First-principles data

## amorphous In-Ga-Zn oxide (In:Ga:Zn = 1:3:2), O atom (bonded to 1 In, 2 Ga and 1 Zn; 2.63 Å from the defect) at an O vacancy (charge 0; the missing O was bonded to 1 In, 1 Ga and 2 Zn; nearest metals In at 1.5 Å, Zn at 1.8 Å, Ga at 2.0 Å, Zn at 2.5 Å and Ga at 3.6 Å)
DFT (r2SCAN) results
remark: such values missed their lab check; a learned potential made the glass
¹⁷O C_Q: -2.89 MHz
asymmetry ηQ of the quadrupole coupling tensor: 0.25